Calculated properties

ordered Si₀.₅Ge₀.₅C (space group P6̄m2), under biaxial strain of -2.25% in the (101̄0) plane, other dimensions fixed by rev-vdW-DF2 => energy relative to the unstrained cell 12.60 meV/atom, mean in-plane stress, positive in tension -6.126 GPa
Nb2 O8 V1 W1 (space group Pm), under uniaxial strain of +3% in the [100] direction, other dimensions fixed by PET-OMat-S (machine-learned potential) (remark: doubtful: it relaxed to a cell whose proportions differ from the given one's by over 8%) => energy relative to the unstrained cell 7.586 meV/atom, uniaxial stress, positive in tension 6.530 GPa
half-Heusler LiMgP (space group F-43m), +1% uniaxial strain along [110] by DFT (LDA) => energy relative to the unstrained cell 0.555 meV/atom, uniaxial stress, positive in tension 1.073 GPa
Cl1 Li1 P1 Y1 (space group R3m), (0001) plane strained biaxially by +1.5% by r²SCAN+rVV10 => energy relative to the unstrained cell 3.392 meV/atom, mean in-plane stress, positive in tension 1.665 GPa
N2 Sc1 Y1 (space group P4/mmm), uniaxial [100] strain of -1.5% by PET-OMat-S (machine-learned potential) => energy relative to the unstrained cell 3.023 meV/atom, uniaxial stress, positive in tension -4.884 GPa
α-aluminum hydride, under biaxial strain of -2.25% in the (101̄0) plane, other dimensions fixed by revPBE => energy relative to the unstrained cell 4.548 meV/atom, mean in-plane stress, positive in tension -2.452 GPa
Ba1 Sn2 Zn2 (space group P4/nmm), (001) plane strained biaxially by +1% by DFT-PBEsol => energy relative to the unstrained cell 0.767 meV/atom, mean in-plane stress, positive in tension 0.762 GPa
As1 B2 N1 (space group P4̄m2), under uniaxial strain of -1.5% in the [001] direction, other dimensions fixed by WC => energy relative to the unstrained cell 2.909 meV/atom, uniaxial stress, positive in tension -6.662 GPa